DFT results

LDA predicts that a neutral Si monovacancy (site 2 of 2) in Ti3NbSi4 [Pmmm] (32 atoms per supercell) has a mean outward relaxation of the nearest neighbours around the defect of -0.029 Å and a maximum host-atom displacement of 0.077 Å. PBEsol predicts that a neutral Mn monovacancy in spinel Rh2MnO4 (28 atoms per supercell) has a mean outward relaxation of the nearest neighbours around the defect of 0.158 Å and a maximum host-atom displacement of 0.159 Å. r2SCAN+D3(BJ) predicts that a neutral Ga monovacancy (site 4 of 4) in Ga4Se3S [P3m1] (32 atoms per supercell) has a mean outward relaxation of the nearest neighbours around the defect of -0.446 Å and a maximum host-atom displacement of 0.902 Å. PBE gives a neutral As monovacancy in Al4PAsSb2 [R3m] (32 atoms per supercell) a mean outward relaxation of the nearest neighbours around the defect of -0.300 Å and a maximum host-atom displacement of 1.023 Å. LDA predicts that a neutral Li antisite on the Nb site in rhombohedral NbLiO3 [R3c] (40 atoms per supercell) has a mean outward relaxation of the nearest neighbours around the defect of 0.116 Å and a maximum host-atom displacement of 0.189 Å. PBEsol predicts that a neutral Si-on-V antisite in VTi3Si4 [Pmmm] (32-atom cell) has a mean outward relaxation of the nearest neighbours around the defect of 0.021 Å and a maximum host-atom displacement of 0.175 Å. PBE predicts that a neutral Mg vacancy in MgMnGe [P4/nmm] (24-atom cell) has a mean outward relaxation of the nearest neighbours around the defect of 0.000 Å and a maximum host-atom displacement of 0.162 Å. PBE predicts that a neutral Cu monovacancy (6-fold site) in Cu5Sr [P6/mmm] (biaxial ε_∥ = +3% on (0001), 36 atoms/cell) has a mean outward relaxation of the nearest neighbours around the defect of 0.007 Å and a maximum host-atom displacement of 0.126 Å. PBEsol predicts that a neutral Cu antisite on the Ni site (site 1 of 3) in Al2Cu3Ni3 [P-4m2] (32 atoms per supercell) has a mean outward relaxation of the nearest neighbours around the defect of 0.013 Å and a maximum host-atom displacement of 0.042 Å. PBEsol gives a neutral N antisite on the C site (site 1 of 2) in Hf4C3N [R-3m] (32 atoms per supercell) a mean outward relaxation of the nearest neighbours around the defect of 0.009 Å and a maximum host-atom displacement of 0.026 Å. r²SCAN gives a neutral P antisite on the As site (site 1 of 3) in Ga6NP2As3 [Cm] (36 atoms per supercell) a mean outward relaxation of the nearest neighbours around the defect of -0.059 Å and a maximum host-atom displacement of 0.061 Å. PBE gives a neutral Pb antisite on the Sb site in PbSbO2Br [I4mm] (25 atoms per supercell) a mean outward relaxation of the nearest neighbours around the defect of 0.252 Å and a maximum host-atom displacement of 0.258 Å. PBE gives a neutral Si antisite on the Co site in Ni2CoSi6 [P-3m1] (36 atoms per supercell) a mean outward relaxation of the nearest neighbours around the defect of 0.121 Å and a maximum host-atom displacement of 0.135 Å. PBEsol predicts that a neutral N monovacancy (next to 3 Ga and 1 In) in GaInN2 [R3m] (28 atoms per supercell) has a mean outward relaxation of the nearest neighbours around the defect of 0.048 Å and a maximum host-atom displacement of 0.330 Å. PBE+D3(BJ) gives a neutral S antisite on the Se site in MoTaS2Se2 [P-6m2] (24 atoms per supercell) a mean outward relaxation of the nearest neighbours around the defect of -0.024 Å and a maximum host-atom displacement of 0.024 Å. PBEsol predicts that a neutral Hf vacancy (site 1 of 2) in SnHf2SiO8 [Imm2] (24-atom cell) has a mean outward relaxation of the nearest neighbours around the defect of 0.147 Å and a maximum host-atom displacement of 0.235 Å. PBE predicts that a neutral Si monovacancy (site 4 of 4) in Sn2Si4C5Ge [Pm] (24 atoms per supercell) has a mean outward relaxation of the nearest neighbours around the defect of 0.280 Å and a maximum host-atom displacement of 0.390 Å. rev-vdW-DF2 predicts that a neutral Se monovacancy (site 2 of 3) in MoNbSe3Te [P3m1] (biaxially strained by +0.8% in the (0001) plane (ordered-cell indices), supercell of 24 atoms) has a mean outward relaxation of the nearest neighbours around the defect of 0.196 Å and a maximum host-atom displacement of 0.248 Å. PBEsol predicts that a neutral Sn-on-Ti antisite in Ba2TiSnO6 [Amm2] (40-atom cell) has a mean outward relaxation of the nearest neighbours around the defect of 0.102 Å and a maximum host-atom displacement of 0.132 Å. PBEsol predicts that a neutral Hf monovacancy in TiHfO4 [P21212] (24 atoms per supercell) has a mean outward relaxation of the nearest neighbours around the defect of 0.128 Å and a maximum host-atom displacement of 0.241 Å. PBE gives a neutral Li-on-Nb antisite in LiGeNbO5 [Pnma] (32-atom cell) a mean outward relaxation of the nearest neighbours around the defect of 0.005 Å and a maximum host-atom displacement of 0.417 Å. PBEsol predicts that a neutral P monovacancy in In2PSb [P-4m2] (32 atoms per supercell) has a mean outward relaxation of the nearest neighbours around the defect of -0.324 Å and a maximum host-atom displacement of 0.555 Å. PBE predicts that a neutral Hf monovacancy in baddeleyite-type HfO2 (24 atoms per supercell) has a mean outward relaxation of the nearest neighbours around the defect of 0.182 Å and a maximum host-atom displacement of 0.321 Å. PBE predicts that a neutral C monovacancy (site 1 of 7) in Si8C7Ge [Pm] (32 atoms per supercell) has a mean outward relaxation of the nearest neighbours around the defect of -0.083 Å and a maximum host-atom displacement of 0.244 Å. LDA predicts that a neutral Mg monovacancy (next to 6 Mg and 6 Sn) in SnMg2 [P-62m] (36 atoms per supercell) has a mean outward relaxation of the nearest neighbours around the defect of -0.041 Å and a maximum host-atom displacement of 0.135 Å. PBE gives a neutral N monovacancy (next to 2 Ta and 4 Ti) in Ta3Ti3C4N2 [P4mm] (48 atoms per supercell) a mean outward relaxation of the nearest neighbours around the defect of 0.083 Å and a maximum host-atom displacement of 0.104 Å. PBEsol predicts that a neutral Zn antisite on the Se site in ZnN2H4Se [P21] (32 atoms per supercell) has a mean outward relaxation of the nearest neighbours around the defect of 0.043 Å and a maximum host-atom displacement of 0.224 Å. r²SCAN gives a neutral Ga antisite on the Al site (site 1 of 2) in Al2GaScSe6 [R3] (40 atoms per supercell) a mean outward relaxation of the nearest neighbours around the defect of 0.032 Å and a maximum host-atom displacement of 0.047 Å. r²SCAN predicts that a neutral In monovacancy in InN [F-43m] (32 atoms per supercell) has a mean outward relaxation of the nearest neighbours around the defect of 0.245 Å and a maximum host-atom displacement of 0.245 Å. PBE gives a neutral Mn monovacancy in Ni6CoMn [P4/mmm] (32 atoms per supercell) a mean outward relaxation of the nearest neighbours around the defect of -0.036 Å and a maximum host-atom displacement of 0.054 Å. PBEsol predicts that a neutral O monovacancy (site 4 of 8) in SiO2 [P1] (24 atoms per supercell) has a mean outward relaxation of the nearest neighbours around the defect of -0.215 Å and a maximum host-atom displacement of 0.426 Å. LDA predicts that a neutral O monovacancy (site 2 of 6) in Zr3HfO8 [Pmm2] (24 atoms per supercell) has a mean outward relaxation of the nearest neighbours around the defect of -0.050 Å and a maximum host-atom displacement of 0.141 Å.